{"formula": "clean (010) face of orthorhombic NiSi (Pnma, shortest axis b)", "case": "surface Ni atom (bonded to 4 Si, and to Cl and Ta of the adsorbate; 0.4 Å above the adsorbate-free surface's top heavy atom) beside reacted TaCl5 (split into Cl3Ta (on Ni and Si) and 2 × Cl (on Si)), adsorption density 0.89 nm⁻²", "xc": "r2SCAN on r2SCAN+rVV10 geometries", "remark": "the thin slab distorts; the surface is metastable, as it has a lower form; other products may be lower", "Bader charge of Ni (ground state) [e]": -0.33, "Bader charge of Ni (with the core hole, counting its charge) [e]": 0.04}